Calculated properties

Crystal, Space group, System, Theory, Remark, Result
InGaZnO4 in a low-density amorphous state at 5.53 g/cm³, -, "O vacancy (charge +1; the missing O was bonded to 1 Ga and 2 Zn; nearest metals Ga at 1.6 Å, Zn at 1.9 Å, Ga at 3.0 Å, Zn at 3.2 Å and Ga at 3.7 Å)", LAK on r2SCAN geometries, not checked against measurements; a learned potential made the glass; this form is never the stable one in HSE06, "RMS field spread σB of the whole In, Ga and H EPR hyperfine pattern about its center of gravity 51.0 mT; standard deviation of the complete electron paramagnetic resonance line shape from hyperfine coupling to all indium, gallium and hydrogen nuclei but the single largest contributor 3.7 mT; fractional spin participation ratio in a supercell of approximately 170 atoms 0.043"
alpha-Al2O3, R-3c, "interstitial W, charge +1, spin 1/2, about Ci symmetry, nucleus: O with 4 Al at 1.87 to 2.20 Å and 1 W at 2.13 Å, 2.13 Å from the atom with the most spin, mean of 2 alike", DD-PBE0 on HSE06 geometries, -, "¹⁷O hyperfine coupling (Axx + Ayy + Azz)/3 1.82 MHz; axial component of the ¹⁷O hyperfine tensor, (A∥ − A_iso)/2 -4.21 MHz; e²qQ/h for ¹⁷O 1.81 MHz; spin density integrated over the atom's Voronoi cell 0.039 electrons"
La-substituted wurtzite AlN (8.33% cation-site substitution), -, "zero stress, one Al44La4N48 special quasirandom structure (SQS)", r2SCAN, not checked against measurements, a-axis lattice parameter 3.184 Å; unit-cell edge c 5.082 Å
non-crystalline In-Zn oxide of metal composition In:Zn = 1:2, -, "Zn atom (neighbours O at 1.90, 1.90, 2.00 and 2.05 Å; nearest metal Zn at 2.54 Å; 3.83 Å from the defect) at interstitial H (charge 0; as H on metal; nearest metals Zn at 2.2 Å, In at 2.5 Å, In at 2.6 Å, In at 2.9 Å and Zn at 3.0 Å)", r2SCAN, a learned potential made the glass; the structure isn't a minimum in HSE06; this form is never the stable one in HSE06, atomic s spin population ρs in the PAW sphere 0.002 electrons; p-projected spin density integrated over the atomic PAW sphere 0.003 electrons; d-projected spin population within the atomic PAW sphere 0.003 electrons
the Σ73 (830)[001] symmetric tilt grain boundary in fcc Cu, -, -, r2SCAN, this method missed its lab check, grain-boundary energy γGB 1.052 J m⁻²; excess volume per unit area 0.32 Å
amorphous HfO2 with 6.7 OH per nm², -, "tetrakis(dimethylamido)hafnium adsorbed on a full inhibitor layer of trimethoxy(phenyl)silane (bound by SiPh(OMe)3 + H* → SiC8H11O2* + CH4O; 2.5 per nm²), 1.19 nm² cell", r2SCAN+rVV10, not checked against measurements; one patch of a glass that a learned potential made, "adsorption energy for molecular (undissociated) adsorption, negative if favourable -0.86 eV"
wurtzite Al0.67Sc0.33N with 2.08% Ca and 2.08% Hf on the cation sublattice, -, "0 GPa, Al30Sc16HfCaN48 quasirandom supercell, single configuration, one polar domain", PBEsol, the same calculation in r2SCAN+rVV10 missed its lab check, "piezoelectric modulus d33 34.3 pm/V; piezoelectric modulus d31 -12.2 pm/V; piezoelectric modulus d15 -2.6 pm/V; thin-film piezoelectric coefficient d33,f along c, substrate-clamped 15.91 pm/V"
Te-doped polar orthorhombic Hf0.5Zr0.5O2 (Pca2₁) with Te on 12.5% of cation sites, -, "at zero stress, single quasirandom Hf14Zr14Te4O64 supercell without domain walls, tensor axes: 1 long axis, 3 along P (P = 0 in fluorite)", HSE06, not checked against measurements, elastic stiffness constant C44 92 GPa; elastic stiffness constant C55 88 GPa; elastic stiffness constant C66 91 GPa
wurtzite AlN with Zn on 16.7% of the cation sites and Ta on 8.33% of the cation sites, -, "stress-free, one quasi-random Al36Zn8Ta4N48 cell, lowest unconstrained path found for polarization reversal in 48 formula units", r2SCAN+rVV10, -, transition-state cell volume normalized per cation site 22.21 Å³; c/a (TS) 1.610; computed band gap (at the transition state) 2.0 eV
wurtzite ZnO with 4.17% Na and 4.17% Sc on the cation sublattice, -, "zero stress, one Zn44Na2Sc2O48 special quasirandom structure (SQS)", r2SCAN+rVV10, this method missed its lab check, ion-clamped dielectric constant perpendicular to c 4.21; high-frequency relative permittivity ε∞ along c 4.27
"wurtzite GaN with Sc on 25% of the cation sites, with the dopants filling whole columns along c", -, "stress-free, Ga36Sc12N48 cell", r2SCAN+rVV10, -, effective coordination number (ECN) of Ga 4.0; average first-shell bond length of Ga 1.954 Å; effective coordination number (ECN) of Sc 4.0; average first-shell bond length of Sc 2.078 Å; effective coordination number (ECN) of N 3.9; average first-shell bond length of N 1.977 Å
bond scission of adsorbed CH2CCHC that gives CHCCHC* and H* on ruthenium (0001), -, -, RPBE//rev-vdW-DF2, -, barrier height from the adsorbed reactant to the transition state 0.51 eV
"amorphous WO3 slab with a surface OH density of 4.1 per nm², modeling the native oxide on tungsten", -, "reaction O-H* + MoO2Br2 → O-MoO2Br* + HBr, lateral cell area 1.46 nm², under 10 Pa of gas", transition-state theory on rev-vdW-DF2//r2SCAN+rVV10, this method missed its lab check on sticking probabilities; one patch of a glass that a learned potential made, "log₁₀ of the net reaction rate per surface site (s⁻¹) at 150 °C, side reactions ignored -1.1; log₁₀ of the net reaction rate per surface site (s⁻¹) at 250 °C, side reactions ignored -1.2; log₁₀ of the net reaction rate per surface site (s⁻¹) at 350 °C, side reactions ignored -1.2; log₁₀ of the net reaction rate per surface site (s⁻¹) at 450 °C, side reactions ignored -1.1"
δ-ZnCl2(100) surface, -, "ligand transfer Cl* + HCOOH → HCOO* + HCl, which hands HCOO to a top Zn atom (originally bonded to 4 Cl), 1.82 nm^2 surface supercell", r2SCAN+rVV10, -, net Bader charge on the reacting Cl atom at the saddle point -0.47 e; net Bader charge on the reacting H atom at the saddle point 0.46 e
outward diffusive transport of O at the mixed Al–Rh termination of RhAl(110), -, "most weakly bound atom of a 5.3 atoms/nm² O adlayer (4 per cell), the rest remaining adsorbed, from its most stable site at a depth of 2.15–4.3 Å to its most stable subsurface site within 2.15 Å of the surface", RPBE + harmonic transition-state theory on rescaled rev-vdW-DF2 geometries and vibrations, not checked against measurements, log₁₀ rate constant (s⁻¹) at 200 °C 10.8; log₁₀ rate constant (s⁻¹) at 300 °C 11.2; log₁₀ rate constant (s⁻¹) at 400 °C 11.4
ruthenium at the coincidence interface joining the (111) face of copper to the tantalum-terminated (0001) face of trigonal Ta2N, -, "Γ = 1/0.72 atoms/nm², 13:9 interface supercell, twisted by 13.9°, Ta2N lattice strained -1.2% and -1.2%", r2SCAN, "not checked against measurements; an idealized interface, with no sites tried inside the Ta2N; the conductor would break within itself first", "E_seg^FS, solute from a bulk substitutional site in Cu to the Ta2N fracture surface (negative = binding) -0.92 eV"
alpha-quartz SiO2, P3221, "Al on Si's site next to C on Si's site, charge -1, C1 symmetry, local vibrational mode: the highest of 5, mainly a stretch of O-C", r2SCAN, "its lab check passed, but had no case like this; may lie within the host's longitudinal optical band", ¹²C→¹³C isotope shift of the harmonic frequency for the defect's C atom -18.3 1/cm; change in harmonic vibrational frequency on ¹⁸O labelling of one ¹⁶O lying 1.32 Å from the C of the defect -18.9 1/cm
non-crystalline In-Ga oxide of metal composition In:Ga = 3:1, -, "In atom (with a share of the trapped electrons; neighbours O at 2.04, 2.11 and 2.16 Å; nearest metal In at 2.84 Å; 3.18 Å from the defect) at interstitial H (charge -1; as a hydroxyl; nearest metals In at 2.6 Å, In at 2.6 Å, In at 2.7 Å, Ga at 2.8 Å and Ga at 2.9 Å)", LAK ΔSCF on r2SCAN geometries, "not checked against measurements; a learned potential made the glass; it may ionize in a larger cell; metals trap two of the electrons, and in HSE06 such forms are almost never as stable as charge +1; without the cell's charged background, about 0.2 eV higher per unit of positive charge", In 3d core-level binding energy shift relative to the In average in the defect-free film -0.60 eV
Sc (single atom) / free-standing pristine hexagonal SiO2 bilayer, -, TS for passing through the sheet, r2SCAN+rVV10, -, sheet distortion energy (E_dist) 0.33 eV
Ta (tantalum), Im-3m, "Ir on Ta's site at the coherent twin boundary on (112), translated along the interface relative to the ideal geometry", PBEsol on r2SCAN geometries, not checked against measurements, "E_seg at the site nearest the fault plane, negative for binding 0.163 eV; ΔE_seg (most favorable site near the fault, negative = segregation favored) 0.123 eV"
non-crystalline Ga-Zn oxide of metal composition Ga:Zn = 1:1, -, "O atom (neighbours Ga at 1.88 Å (which has 4 O), Ga at 1.92 Å (4 O), Ga at 1.98 Å (4 O); 1.92 Å from the defect) at an O vacancy (charge +2; the missing O was bonded to 2 Ga and 2 Zn; nearest metals Ga at 1.8 Å, Ga at 2.4 Å, Zn at 2.5 Å, Zn at 2.8 Å and Zn at 2.8 Å)", LAK ΔSCF on r2SCAN geometries, "not checked against measurements; a learned potential made the glass; includes a lasting rearrangement of the glass; without the cell's charged background, about 0.2 eV higher per unit of positive charge", O 1s core-level binding energy shift relative to the O average in the defect-free film 1.02 eV
gas-phase dissociative electron attachment e⁻ + GeMeCl2 → GeCl2⁻ + CH3, -, -, B2GP-PLYP-D3(BJ)//ωB97X-D3(BJ), not checked against measurements, thermochemical threshold at 0 K -0.18 eV
EtSH adsorbed on amorphous Si3N4 with 4.3 NH2 and 4.3 NH per nm², -, "non-dissociative adsorption, θ = 0.86 nm⁻²", r2SCAN+rVV10, "one small patch, and a learned potential made the glass; the surface is metastable, as it has a lower form", "energy cost of deforming the surface to its adsorbed geometry 0.03 eV; ΔE_def of the adsorbate 0.02 eV; adsorbate-slab interaction energy, excluding deformation energies -0.72 eV; Ec^nl contribution to E_ads -0.29 eV"
wurtzite GaN, P63mc, "Si on Ga's site next to interstitial N, charge 0, Cs symmetry, local vibrational mode: the 11th highest of 11, in a phonon gap", r2SCAN, "its lab check passed, but had no case like this", harmonic wavenumber shift Δν for ¹⁵N-for-¹⁴N substitution at the defect's nitrogen atom -0.6 1/cm; change in harmonic wavenumber when the defect's silicon-28 atom is replaced by silicon-30 -3.0 1/cm